Simulation summary

formula & space group & functional & volume [Å3/atom] \\
\hline
Na$_6$MnO$_4$ & P6$_3$mc & r²SCAN+U & 13.5 \\
Rb$_2$ThCl$_4$F$_2$ & C2/m & r²SCAN+rVV10 & 27.1 \\